Formula; System; Theory; Density ρ [g cm⁻³]; Mean nearest-neighbour (NN) spacing [Å]; d_min(Mg–first shell) [Å]; Longest Mg bond length in the first coordination shell [Å]; εzz (z normal to the (110) plane) [%]; expt.
antifluorite magnesium silicide; (110) biaxial strain, ε = +2%; DFT (r2SCAN); 1.947; 2.748; 2.748; 2.792; -0.750; unstrained Mg2Si (cubic, Fm-3m): density 1.94 g/cm³ (298 K)